HSE gives K$_{2}$Sn$_{6}$Si$_{2}$B$_{19}$N$_{19}$PF$_{27}$ (space group P3) a theoretical band gap of 4.7 eV.
HSE gives Be2SnGeP4 (space group I-42m) a theoretical band gap of 1.1 eV.
r²SCAN+rVV10 gives Ag2HfTiO2(AsO4)2 (space group Pna21) a theoretical band gap of 2.7 eV.
HSE predicts that AlNdBa$_{2}$O$_{5}$ (space group P2$_{1}$) (remark: 4f levels left out) has a theoretical band gap of 5.4 eV.
HSE gives Zn$_{7}$MgO$_{8}$ (space group P3m1) a theoretical band gap of 2.8 eV.
DD-RSH-CAM with spin-orbit coupling predicts that NaC$_{5}$AsO (space group R3m) has a theoretical band gap of 1.6 eV.
r²SCANh predicts that Li2CaSnGeTe4 (space group Cm) has a theoretical band gap of 1.4 eV.
HSE06+D3 predicts that BiLiCs$_{2}$ (space group P6$_{3}$/mmc) has a theoretical band gap of 1.0 eV.